Simulation summary

Task: estimate the r2SCAN meta-GGA result for CdHg2STe2 (Cm) (lattice fixed to that of Hg2ZnSTe2).
Answer: mean NN distance 2.590 Å and average Cd-site bond length (first coordination sphere) 2.480 Å